{"compound": "MeOH adsorbed on hydroxylated monoclinic HfO2(-111), with 2.3 terminal OH and 2.3 bridging OH per nm²", "system": "coverage 0.76 per nm², intact", "method": "RPA+rSE@PBEsol//r2SCAN+rVV10", "remark": "not checked against measurements", "adsorption energy (negative if bound) [eV]": -1.45}
{"compound": "SiH4 on Ni/Si-terminated NiSi(111)", "method": "r2SCAN+rVV10//rev-vdW-DF2", "remark": "the same calculation in rev-vdW-DF2 missed its lab check", "adsorption energy E_ads (negative = bound) [eV]": -0.28}
{"compound": "Si(100)-(2×1) with one OH and one H on each dimer (OH all on the same side of the row) and adsorbed Mo(CO)6", "system": "coverage 0.85 per nm², intact", "method": "rev-vdW-DF2//r2SCAN+rVV10", "remark": "not checked against measurements", "adsorption energy (negative if bound) [eV]": -0.39}
{"compound": "AlEt3 adsorbed on hydroxylated wurtzite ZnO(10-10), with 3.0 terminal OH, 3.0 bridging OH and 3.0 H2O per nm²", "system": "coverage 0.75 per nm², intact", "method": "r2SCAN+rVV10", "remark": "not checked against measurements; counts from the monomer, though the vapour can be largely dimers; a bond of the surface opens", "adsorption energy (negative if bound) [eV]": -1.84}
{"compound": "c-C(CHCH3)CHCHCHCH/Ir(211)", "method": "rev-vdW-DF2", "remark": "this method missed its lab check", "adsorption energy E_ads (negative = bound) [eV]": -3.97, "ΔEf [CH4(g)/H2(g) reference] [eV]": 4.31}
{"compound": "HfCp2Cl2 adsorbed on amorphous SiO2 with 2.1 OSiMe3 and 2.1 OH per nm²", "system": "coverage 0.69 per nm², intact", "method": "HSE06-D3//r2SCAN+rVV10", "remark": "not checked against measurements; one small patch, and a learned potential made the glass; the surface is metastable, as it has a lower form", "adsorption energy (negative if bound) [eV]": -1.09}
{"compound": "RuCpEt(CO)2 adsorbed on bare Ru(0001)", "system": "coverage 0.99 per nm², intact", "method": "rev-vdW-DF2", "remark": "the same calculation in r2SCAN+rVV10 missed its lab check; at best metastable, as a reacted form is lower in r2SCAN+rVV10", "adsorption energy (negative if bound) [eV]": -2.80}
{"compound": "HNMe2 adsorbed on bare β-Si3N4(0001)", "system": "coverage 0.67 per nm², intact", "method": "HSE06-D3//r2SCAN+rVV10", "remark": "not checked against measurements; the surface is metastable, as it has a lower form", "adsorption energy (negative if bound) [eV]": -3.07}
{"compound": "adsorbed SiCl4 on Mo(321)", "method": "optB88-vdW//rev-vdW-DF2", "remark": "the same calculation in rev-vdW-DF2 missed its lab check; some starts fell apart, so it may be short-lived", "adsorption energy E_ads (negative = bound) [eV]": -0.86, "E_f [HCl(g)/SiH4(g)/H2(g) reference] [eV]": -4.11}
{"compound": "Ga(NMe2)3 adsorbed on amorphous InGaZnO4 with 6.9 OH per nm²", "system": "coverage 0.86 per nm², intact", "method": "RPBE-D3//r2SCAN+rVV10", "remark": "not checked against measurements; one small patch, and a learned potential made the glass; counts from the monomer, though the vapour can be largely dimers; the surface is metastable, as it has a lower form; a bond of the surface opens", "adsorption energy (negative if bound) [eV]": -2.67}
{"compound": "SiHF3 adsorbed on Co/Si-terminated CoSi(100)", "method": "RPBE//rev-vdW-DF2", "remark": "the same calculation in rev-vdW-DF2 missed its lab check", "adsorption energy E_ads (negative = bound) [eV]": -0.60, "E_f [HF(g)/SiH4(g)/H2(g) reference] [eV]": -4.12}
{"compound": "NH3 adsorbed on fluorinated β-Ga2O3(010) with 2.9 terminal and 8.7 bridging F per nm²", "system": "coverage 0.73 per nm², intact", "method": "RPA@PBEsol//r2SCAN+rVV10", "remark": "not checked against measurements; the surface is metastable, as it has a lower form; a bond of the surface opens", "adsorption energy (negative if bound) [eV]": -2.08}
{"compound": "Hacac adsorbed on Al/Sc-terminated Al3Sc(111)", "system": "Hacac: acetylacetone (enol)", "method": "r2SCAN+rVV10//rev-vdW-DF2", "remark": "the same calculation in rev-vdW-DF2 missed its lab check", "adsorption energy E_ads (negative = bound) [eV]": -1.78, "E_f [CH4(g)/H2O(g)/H2(g) reference] [eV]": 4.24}
{"compound": "CH3CH2CH3 on Al/Co-terminated CoAl(110)", "method": "optB88-vdW//rev-vdW-DF2", "remark": "the same calculation in rev-vdW-DF2 missed its lab check", "adsorption energy E_ads (negative = bound) [eV]": -0.41, "ΔEf [CH4(g)/H2(g) reference] [eV]": 0.93}
{"compound": "atomic oxygen on the bare InP(110) surface", "system": "coverage 0.68 per nm²", "method": "rev-vdW-DF2//r2SCAN+rVV10", "remark": "the same calculation in r2SCAN+rVV10 missed its lab check", "adsorption energy (negative if bound) [eV]": -4.88, "adsorption energy relative to ½ O2 [eV]": -1.80}
{"compound": "H2O adsorbate on Al-terminated RuAl(100) bearing 20.5 O atoms nm⁻²", "system": "1.07 nm² cell", "method": "rev-vdW-DF2", "remark": "this method missed its lab check on clean surfaces; the surface itself rearranges; the layer has a lower arrangement that the search missed; may include a further rebuilding of the surface", "adsorption energy E_ads (negative = bound) [eV]": -1.25, "ΔΔE_ads vs. clean surface (positive = weaker binding) [eV]": -0.65}
{"compound": "thiophene adsorbed on hydroxylated anatase TiO2(001), with 4.7 terminal OH per nm²", "system": "coverage 0.78 per nm², intact", "method": "HSE06-D3//r2SCAN+rVV10", "remark": "not checked against measurements; the real surface's reconstruction is left out", "adsorption energy (negative if bound) [eV]": -0.71}
{"compound": "OH adsorbed on amorphous Al2O3 with 7.2 OH per nm²", "system": "coverage 0.90 per nm², intact", "method": "HSE06-D3//r2SCAN+rVV10", "remark": "not checked against measurements; one small patch, and a learned potential made the glass; the surface is metastable, as it has a lower form; at best metastable, as a reacted form is lower in r2SCAN+rVV10", "adsorption energy (negative if bound) [eV]": -0.78}
{"compound": "adsorbed SiH3CH3 on the Ni-terminated (100) surface of δ-Ni2Si (axis convention b < a < c)", "method": "optB88-vdW//rev-vdW-DF2", "remark": "the same calculation in rev-vdW-DF2 missed its lab check", "adsorption energy E_ads (negative = bound) [eV]": -1.67, "E_f [CH4(g)/SiH4(g)/H2(g) reference] [eV]": -1.43}
{"compound": "CH4 adsorbed on Mo/N-terminated β-Mo2N(001)", "method": "optB88-vdW//rev-vdW-DF2", "remark": "the same calculation in rev-vdW-DF2 missed its lab check", "adsorption energy E_ads (negative = bound) [eV]": -0.24}
{"compound": "CH3CH2CH2CH3 adsorbed on Al/Ir-terminated IrAl(110)", "method": "RPBE//rev-vdW-DF2", "remark": "the same calculation in rev-vdW-DF2 missed its lab check", "adsorption energy E_ads (negative = bound) [eV]": 0.28, "ΔEf [CH4(g)/H2(g) reference] [eV]": 2.66}
{"compound": "H2O on clean In0.5Ga0.5As(110)", "system": "coverage 0.69 per nm², intact", "method": "RPA+rSE@PBEsol//r2SCAN+rVV10", "remark": "this method missed its lab check; the alloy is an ordered stand-in", "adsorption energy (negative if bound) [eV]": -0.85}
{"compound": "MoO2 adsorbed on Mo/Si-terminated tetragonal MoSi2(110)", "method": "rev-vdW-DF2", "remark": "this method missed its lab check", "adsorption energy E_ads (negative = bound) [eV]": -5.49, "reaction energy of formation from solid molybdenum, gaseous H2O and gaseous H2 [eV]": -1.22}
{"compound": "SiCl4 adsorbed on bare θ-TaN(0001), ending in Ta", "system": "coverage 1.12 per nm², intact", "method": "r2SCAN+rVV10", "remark": "this method missed its lab check; the surface is metastable, as it has a lower form; at best metastable, as a reacted form is lower in r2SCAN+rVV10", "adsorption energy (negative if bound) [eV]": -0.79}
{"compound": "SiMe3(OMe) adsorbed on bare C54-TiSi2(001)", "system": "coverage 0.64 per nm², intact", "method": "r2SCAN+rVV10", "remark": "not checked against measurements; the thin slab distorts; the surface is metastable, as it has a lower form; at best metastable, as a reacted form is lower in r2SCAN+rVV10; a bond of the surface opens", "adsorption energy (negative if bound) [eV]": -1.18}
{"compound": "CH3C(CH3)O(ads) on Al3Ti(110) with Al termination", "method": "optB88-vdW//rev-vdW-DF2", "remark": "the same calculation in rev-vdW-DF2 missed its lab check", "adsorption energy E_ads (negative = bound) [eV]": -1.33, "E_f [CH4(g)/H2O(g)/H2(g) reference] [eV]": 1.48}
{"compound": "Zr(NMe2)4 adsorbed on bare Ge(100), with buckled dimers (p(2×2))", "system": "coverage 0.78 per nm², intact", "method": "ωB97M-V//r2SCAN+rVV10", "remark": "the same calculation in r2SCAN+rVV10 missed its lab check", "adsorption energy (negative if bound) [eV]": -3.35}
{"compound": "Al(CH3CH(CH2)CH3)2F/RhAl(110) (Al/Rh termination)", "method": "r2SCAN+rVV10//rev-vdW-DF2", "remark": "the same calculation in rev-vdW-DF2 missed its lab check", "adsorption energy E_ads (negative = bound) [eV]": -2.40, "E_form using solid Al and CH4, HF and H2 gases as references [eV]": 2.02}